Compound, System, Method, Remark, Thermodynamically stable charge state for E_F at the Si0.5Ge0.5 valence band maximum [e], "q(E_F = E_CBM), Si0.5Ge0.5 [e]"
H_i near the HfO2/SiO2/Si0.5Ge0.5(001) interface (Si0.5Ge0.5 strained to Si), "0.6 Å into the amorphous SiO2 from interface 1, the upper (001) face of Si0.5Ge0.5 against SiO2, bonded to 1 Ge + 1 Si at charge +1, bonded to 1 Si at charge -1", r2SCAN, one site in one model; shallow levels aren't counted; its rebonding leaves an atom further out short of a bond; its depth differs with its charge, 1, -1